Simulation summary

r²SCAN+rVV10//rev-vdW-DF2 predicts that HCN adsorbed on Ir(111) with an N precoverage of 3.9 nm⁻² (1.03 nm² surface supercell) (remark: the same calculation in rev-vdW-DF2 missed its lab check on clean surfaces) has an adsorption energy (negative values indicate binding) of -1.22 eV and a ΔE_ads relative to the clean surface (positive = weaker adsorption) of 0.44 eV.

PBEsol on HSE06 geometries predicts that Ge on Al's site next to Zn on Al's site in wurtzite AlN (space group P63mc) (charge +1, spin 1/2, about C1 symmetry, nucleus: N with 3 Al at 1.84 to 1.89 Å and 1 Zn at 1.96 Å, 3.29 Å from the atom with the most spin) has a ¹⁴N isotropic hyperfine coupling constant of 1.39 MHz, a nitrogen-14 anisotropic hyperfine parameter (A∥ − a)/2 of 3.39 MHz, a CQ(¹⁴N) of 1.03 MHz and a net unpaired spin inside the atomic Voronoi polyhedron of 0.067 electrons.

HSE06 ΔSCF on r²SCAN geometries gives Si on C's site next to Si on C's site in 4H-SiC (space group P63mc) (4H polytype, charge 0, on the C site with 4 Si at 1.89 Å and the C site with 4 Si at 1.88 to 1.90 Å, atom: Si with 4 Si at 2.14 to 2.16 Å, part of the defect) (remark: such values missed their lab check; the frozen core may make Si's shifts 10 to 20% too large) a Si 2p core-level binding energy shift relative to the average over Si sites in the perfect crystal of -3.01 eV.

DFT (PBEsol) predicts that AlN in the NaCl (B1) structure containing 6.25% magnesium and 2.08% tungsten on the metal sites (no applied stress, one SQS realization with cell contents Al44Mg3WN48) (remark: not checked against measurements) has a unit-cell edge length a of 4.070 Å.

hybrid DFT (HSE06) predicts that nitrogen on the oxygen site with added hydrogen near the interface of a-Al2O3 on a-InGa3Zn2O8 (depth in a-InGa3Zn2O8 = 2.5 Å, relative to interface 1) (remark: one site in one model; the passivant doesn't stay bonded at the defect) has a net spin moment of the cell at charge +1 of 1 μB and a largest local magnetic moment by Hirshfeld analysis, on N, charge state +1 of 0.79 μB.

transition-state theory on HSE06-D3(BJ)//r²SCAN+rVV10 with a ωB97M-V cluster correction gives the etch step (*O)2SiF2 + Cl(g) → (*O)SiClF2 + *O• (Cl• breaking the Si-O back bond, from the Si side) on amorphous SiO2 with 4.1 F per nm² (at a site where one Si atom starts bonded to F at 1.56, F at 1.58, O at 1.60, O at 1.61 Å, 1.45 nm² cell) (remark: r2SCAN+rVV10 missed its lab check on barriers; a lower path may exist; one patch of a glass that a learned potential made; one site of one small amorphous model; semilocal DFT tends to lower or remove radicals' barriers; the surface is metastable, as it has a lower form; without the halogen atom's spin-orbit coupling) a base-10 logarithm of the forward rate per unoccupied site in s⁻¹, from the gas at 1 Torr, 25 °C of -25.1, a base-10 logarithm of the forward rate per unoccupied site in s⁻¹, from the gas at 1 Torr, 250 °C of -12.4 and a base-10 logarithm of the forward rate per unoccupied site in s⁻¹, from the gas at 1 Torr, 600 °C of -5.6.

HSE06 on r²SCAN geometries predicts that the F-43m phase of InP with Hg-for-In substitution at 6.25% of the In positions (doping level 1.2×10²¹ cm⁻³) (without spin-orbit coupling, r2SCAN+rVV10 cell size and shape kept as before doping, periodically spaced neutral dopants) (remark: not checked against measurements) has a distance of EF below the VB edge (undoped host, equal number of holes, jellium countercharge) of 0.289 eV.

harmonic transition-state theory on r²SCAN+rVV10//rev-vdW-DF2 predicts that the reaction Ru(cymene)(chd)* → Ru(chd)* + cymene* on Ru(10-15) precovered with 0.6 cymene per nm² (1.69 nm² cell, chd: 1,3-cyclohexadiene, cymene: p-cymene) (remark: the same calculation in rev-vdW-DF2 missed its lab check on clean surfaces' barriers; an adsorbate's ring lies on the surface, and has nearly left its metal; it may split as it lands; the barrier may be far too high, as the path may not begin at the reactant's lowest pose; the search may have missed a lower arrangement of the layer; may be too fast, as any rise to the separated fragments isn't counted) has a log10 k_fwd (s⁻¹) at 200 °C of 4.3, a log10 k_fwd (s⁻¹) at 300 °C of 5.8 and a log10 k_fwd (s⁻¹) at 400 °C of 6.8.

DFT (PBEsol) predicts that one adsorbed Nb atom on the bare (110) surface of RuAl (no reaction with the surface) (remark: the same calculation in r2SCAN+rVV10 missed its lab check; the program warned about an electronic state) has an adsorption energy relative to the isolated gas-phase atom (positive = exothermic) of 7.25 eV.

DFT (PBEsol) gives the band of the O-H stretch of hydrogen-bonded OH bonded to three Mg (the higher in wavenumber of 2 such; one mode per cell) at the reacting site after the step O-H* + Hf(NMe2)4 → O-Hf(NMe2)3* + HNMe2 on hydroxylated MgO(111), with 13.1 bridging OH per nm² (0.9 nm² cell) (remark: the product may have lower forms) an avg. bond length (stretching bonds) of 0.984 Å.

HSE06 on r²SCAN+rVV10 geometries gives tetragonal (P42/nmc) HfO2 with Mg on 6.25% of the cation sites and Ta on 12.5% of the cation sites (stress-free, one quasi-random Hf26Ta4Mg2O64 cell) (remark: the same calculation in r2SCAN+rVV10 missed its lab check; the tetragonal cell is distorted, and is tetragonal only on average) a total energy relative to the ferroelectric orthorhombic phase (Pca21) of 51.6 meV per formula unit.

LAK on r²SCAN geometries predicts that a Zn atom (bonded to 4 O; 3.60 Å from the defect) at interstitial H (charge -1; as H on metal; nearest metals Zn at 1.7 Å, Zn at 1.7 Å, Zn at 2.6 Å, In at 2.6 Å and In at 3.3 Å) in amorphous InZnO_x (In/Zn = 1/5) (remark: such values missed their lab check; a learned potential made the glass; usually not the lowest form at this charge; the sign means little, as η is near 1) has a C_Q (e²qQ/h) of ⁶⁷Zn of -15.0 MHz.

DD-PBE0 on HSE06 geometries predicts that C on O's site next to Mg on Zr's site in monoclinic ZrO2 (space group P21/c) (charge 0, spin 1, on the O site with 3 Zr at a mean 2.09 Å, about C1 symmetry, nucleus: Zr with 6 O at 2.04 to 2.32 Å and 1 C at 2.52 Å, 2.52 Å from the atom with the most spin) (remark: the isotropic part lacks core polarization) has a ⁹¹Zr dipolar hyperfine term T (A∥ = a_iso + 2T) of -5.12 MHz.

PBEsol on r²SCAN geometries gives Rh_i in amorphous TiSi2O6 (mean of per-cell minimum-energy sites) (remark: not checked against measurements; a learned potential made the glass; this method may prefer other sites) a double donor level (+2/+1) above Ev of 1.28 eV and a donor level (+1/0) above Ev of 2.18 eV.

RPBE//rev-vdW-DF2 gives the elementary step SiHN(CH3)2* → N(CH3)2* + SiH* on CoSi2(110) with mixed Co/Si termination (remark: not checked against measurements) a surface reaction energy ΔE, each adsorbate in its own cell of -0.26 eV.

harmonic transition-state theory on rev-vdW-DF2 gives the reaction Ni(iPr-amd)2* → Ni(CH3CH(CH3)NC(CH2)NCH(CH3)CH3)(iPr-amd)* + H* on Ni/Si-terminated NiSi(111) precovered with 3.9 Cl per nm² (1.54 nm² cell, iPr-amd: N,N'-diisopropylacetamidinate) (remark: this method missed its lab check on clean surfaces' barriers; the surface itself rearranges; the layer rearranges into a higher form than its reference, and a lower one may exist; an adsorbed state may be short-lived; the saddle has no imaginary mode on a rigid slab; the search may have missed a lower arrangement of the layer; may be too fast, as any rise to the separated fragments isn't counted) a log10 k_fwd (s⁻¹) at 200 °C of -1.8, a log10 k_fwd (s⁻¹) at 300 °C of 0.6 and a log10 k_fwd (s⁻¹) at 400 °C of 2.4.

LAK on r²SCAN geometries predicts that an In atom (bonded to 5 O and 1 H; to 5 O without the defect; 1.93 Å from the defect) at an O vacancy with one H 3.7 Å away (charge +1; as H on metal; the missing O was bonded to 3 In and 1 Zn; the metals nearest to the vacant site are Zn at 1.6 Å, In at 2.1 Å, In at 2.6 Å, Zn at 3.0 Å and In at 3.0 Å) in amorphous indium gallium zinc oxide with an atomic ratio of In:Ga:Zn = 5:1:3 (remark: such values missed their lab check, which had only other elements; a learned potential made the glass) has an indium-115 quadrupolar coupling C_Q of 126 MHz.

rev-vdW-DF2 gives the reaction W((CH3)3CN)2(N(CH3)2)2(g) + 6 (CH3)3CNH2(g) → W(s) + 12 CH3CH2CH3(g) + 5 N2(g) (remark: this method missed its lab check, putting depositions too far uphill) a reaction energy from total electronic energies of -1.26 eV, a reaction free energy at 200 °C with each gas at 1 bar of -9.45 eV, a reaction free energy at 300 °C with each gas at 1 bar of -10.98 eV and a reaction free energy at 400 °C with each gas at 1 bar of -12.49 eV.

DFT (r2SCAN) gives diffusion of the Al vacancy along the coincidence interface of IrAl(110) with O-terminated α-quartz SiO2(0001) (domain-matched at 10:6 surface unit cells, 0° twist, SiO2 carrying strains of 1.4% and -0.6%) (remark: this method missed its lab check; an idealized interface) a segregation energy of the defect from the IrAl lattice interior (negative = trapped at the boundary) of 1.68 eV.

LAK on r²SCAN geometries predicts that an H atom (neighbours In at 1.83 Å (which has 5 O), In at 2.08 Å (5 O), In at 2.37 Å (6 O); nearest O at 2.42 and 2.46 Å) at interstitial H (charge -1; as H on metal; nearest metals In at 1.8 Å, In at 2.1 Å, In at 2.4 Å, Zn at 3.0 Å and Zn at 3.1 Å) in amorphous InZnO_x (In/Zn = 2/1) (remark: such values missed their lab check, which had only other elements; a learned potential made the glass; usually not the lowest form at this charge) has a ²H quadrupole coupling constant C_Q of 0.041 MHz and an electric field gradient asymmetry parameter of 0.47.

RPBE//rev-vdW-DF2 gives the reaction HfH(NH2)CpCl2* → HfHCpCl2* + NH2* on Hf/N-terminated HfN(100) an activation energy from the adsorbed reactant of 0.85 eV.

DFT (PBEsol) gives Rh2Si (space group Pnma) (Co2Si-type structure, axes b < a < c, in shear on (010) along [001], other stresses relaxed) (remark: not checked against measurements; the functionals may not fail in the same way) an engineering shear strain γ at the ideal shear strength of 15.3 %.

DD-PBE0 on HSE06 geometries predicts that a Re substitutional on Si (Re_Si) in zincblende Si0.5Ge0.5 (space group F-43m) (an ordered alloy, charge 0, spin 1/2, about D2d symmetry, nucleus: Si with 4 Ge at 2.40 to 2.41 Å, 3.93 Å from the atom with the most spin, mean of 8 alike) has a net unpaired spin inside the atomic Voronoi polyhedron of 0.019 electrons.

HISS predicts that C on Si's site with added H near the interface of SiO2 on Si0.75Ge0.25(001) strained to Si (3.5 angstroms inside the Si0.75Ge0.25 from interface 1) (remark: one site in one model; the same calculation in HSE06 missed its lab check) has a Fermi level position above the Si0.75Ge0.25 VBM where the stable charge state changes between +1 and 0 of 0.02 eV and a Fermi level position above the Si0.75Ge0.25 VBM where the stable charge state changes between 0 and -1 of 0.92 eV.